Relaxed structures from a DFT study of GeTe (R3m); polar rhombohedral structure, in uniaxial strain normal to (10-10)

They can include metastable forms, forms that only their symmetry keeps from distorting, and reference structures, such as a clean host or a free molecule. Many lattices were held, and may come from another functional.

The crystal (GeTe), relaxed in r2SCAN with its uniaxial tensile strain held at 1.2% and no other strain:
{"group": "Cm", "cell": {"a": 7.344, "b": 4.19, "c": 4.437, "beta": 123.89}, "sites": [["Ge", "2a", 0.2676, 0.5, 0.3051], ["Te", "2a", 0.2324, 0, 0.6949]]}

The crystal (GeTe), relaxed in r2SCAN with its uniaxial tensile strain held at 6% and no other strain:
{"group": "Cm", "cell": {"a": 7.599, "b": 4.19, "c": 4.665, "beta": 126.94}, "sites": [["Ge", "2a", 0.2451, 0.5, 0.1937], ["Te", "2a", 0.2549, 0, 0.8063]]}

The crystal (GeTe), relaxed in r2SCAN with its uniaxial tensile strain held at 2.1% and no other strain:
{"group": "Cm", "cell": {"a": 7.41, "b": 4.19, "c": 4.47, "beta": 124.51}, "sites": [["Ge", "2a", 0.2341, 0, 0.6943], ["Te", "2a", 0.2659, 0.5, 0.3057]]}

The crystal (GeTe), relaxed in r2SCAN with its uniaxial tensile strain held at 2.55% and no other strain:
{"group": "Cm", "cell": {"a": 7.444, "b": 4.19, "c": 4.486, "beta": 124.83}, "sites": [["Ge", "2a", 0.2349, 0, 0.694], ["Te", "2a", 0.2651, 0.5, 0.306]]}

The crystal (GeTe), relaxed in r2SCAN with its uniaxial tensile strain held at 4.5% and no other strain:
{"group": "Cm", "cell": {"a": 7.6, "b": 4.19, "c": 4.605, "beta": 127.04}, "sites": [["Ge", "2a", 0.2484, 0, 0.6993], ["Te", "2a", 0.2516, 0.5, 0.3007]]}

The crystal (GeTe), relaxed in r2SCAN with its uniaxial tensile strain held at 3.75% and no other strain:
{"group": "Cm", "cell": {"a": 7.538, "b": 4.19, "c": 4.559, "beta": 126.19}, "sites": [["Ge", "2a", 0.2423, 0, 0.6959], ["Te", "2a", 0.2577, 0.5, 0.3041]]}

The crystal (GeTe), relaxed in r2SCAN with its uniaxial tensile strain held at 3.38% and no other strain:
{"group": "Cm", "cell": {"a": 7.508, "b": 4.19, "c": 4.533, "beta": 125.7}, "sites": [["Ge", "2a", 0.2391, 0, 0.6947], ["Te", "2a", 0.2609, 0.5, 0.3053]]}

The crystal (GeTe), relaxed in r2SCAN with its uniaxial tensile strain held at 3% and no other strain:
{"group": "Cm", "cell": {"a": 7.478, "b": 4.19, "c": 4.506, "beta": 125.21}, "sites": [["Ge", "2a", 0.2362, 0, 0.6939], ["Te", "2a", 0.2638, 0.5, 0.3061]]}

The crystal (GeTe), relaxed in PBEsol with its uniaxial tensile strain held at 1.2% and no other strain:
{"group": "Cm", "cell": {"a": 7.3, "b": 4.164, "c": 4.261, "beta": 125.21}, "sites": [["Ge", "2a", 0.2603, 0.5, 0.2846], ["Te", "2a", 0.2397, 0, 0.7154]]}

The crystal (GeTe), relaxed in PBEsol with its uniaxial tensile strain held at 3% and no other strain:
{"group": "Cm", "cell": {"a": 7.326, "b": 4.164, "c": 4.328, "beta": 125.34}, "sites": [["Ge", "2a", 0.2416, 0.5, 0.2123], ["Te", "2a", 0.2584, 0, 0.7877]]}

The crystal (GeTe), relaxed in PBEsol with its uniaxial tensile strain held at 2.1% and no other strain:
{"group": "Cm", "cell": {"a": 7.328, "b": 4.164, "c": 4.307, "beta": 125.68}, "sites": [["Ge", "2a", 0.2441, 0.5, 0.2152], ["Te", "2a", 0.2559, 0, 0.7848]]}

The crystal (GeTe), relaxed in PBEsol with its uniaxial tensile strain held at 0.6% and no other strain:
{"group": "Cm", "cell": {"a": 7.256, "b": 4.164, "c": 4.247, "beta": 124.95}, "sites": [["Ge", "2a", 0.2603, 0.5, 0.2837], ["Te", "2a", 0.2397, 0, 0.7163]]}

The crystal (GeTe), relaxed in PBEsol with its uniaxial tensile strain held at 1.88% and no other strain:
{"group": "Cm", "cell": {"a": 7.33, "b": 4.164, "c": 4.301, "beta": 125.76}, "sites": [["Ge", "2a", 0.2472, 0.5, 0.2185], ["Te", "2a", 0.2528, 0, 0.7815]]}

The crystal (GeTe), relaxed in PBEsol with its uniaxial tensile strain held at 1.65% and no other strain:
{"group": "Cm", "cell": {"a": 7.333, "b": 4.164, "c": 4.284, "beta": 125.66}, "sites": [["Ge", "2a", 0.2441, 0, 0.7168], ["Te", "2a", 0.2559, 0.5, 0.2832]]}

The crystal (GeTe), relaxed in RPBE with its uniaxial tensile strain held at 1.2% and no other strain:
{"group": "Cm", "cell": {"a": 7.468, "b": 4.261, "c": 4.544, "beta": 123.63}, "sites": [["Ge", "2a", 0.2687, 0.5, 0.3079], ["Te", "2a", 0.2313, 0, 0.6921]]}

The crystal (GeTe), relaxed in RPBE with its uniaxial tensile strain held at 3% and no other strain:
{"group": "Cm", "cell": {"a": 7.605, "b": 4.261, "c": 4.619, "beta": 125.05}, "sites": [["Ge", "2a", 0.2349, 0, 0.6906], ["Te", "2a", 0.2651, 0.5, 0.3094]]}

The crystal (GeTe), relaxed in RPBE with its uniaxial tensile strain held at 6% and no other strain:
{"group": "Cm", "cell": {"a": 7.759, "b": 4.261, "c": 4.811, "beta": 127.54}, "sites": [["Ge", "2a", 0.2467, 0.5, 0.1919], ["Te", "2a", 0.2533, 0, 0.8081]]}

The crystal (GeTe), relaxed in RPBE with its uniaxial tensile strain held at 2.1% and no other strain:
{"group": "Cm", "cell": {"a": 7.536, "b": 4.261, "c": 4.575, "beta": 124.22}, "sites": [["Ge", "2a", 0.2324, 0, 0.6913], ["Te", "2a", 0.2676, 0.5, 0.3087]]}

The crystal (GeTe), relaxed in RPBE with its uniaxial tensile strain held at 2.55% and no other strain:
{"group": "Cm", "cell": {"a": 7.57, "b": 4.261, "c": 4.597, "beta": 124.64}, "sites": [["Ge", "2a", 0.2338, 0, 0.6911], ["Te", "2a", 0.2662, 0.5, 0.3089]]}

The crystal (GeTe), relaxed in RPBE with its uniaxial tensile strain held at 4.5% and no other strain:
{"group": "Cm", "cell": {"a": 7.735, "b": 4.261, "c": 4.739, "beta": 127.26}, "sites": [["Ge", "2a", 0.2471, 0, 0.6951], ["Te", "2a", 0.2529, 0.5, 0.3049]]}

The crystal (GeTe), relaxed in RPBE with its uniaxial tensile strain held at 3.75% and no other strain:
{"group": "Cm", "cell": {"a": 7.669, "b": 4.261, "c": 4.687, "beta": 126.3}, "sites": [["Ge", "2a", 0.2414, 0, 0.6923], ["Te", "2a", 0.2586, 0.5, 0.3077]]}

The crystal (GeTe), relaxed in RPBE with its uniaxial tensile strain held at 3.38% and no other strain:
{"group": "Cm", "cell": {"a": 7.636, "b": 4.261, "c": 4.65, "beta": 125.61}, "sites": [["Ge", "2a", 0.2376, 0, 0.6914], ["Te", "2a", 0.2624, 0.5, 0.3086]]}
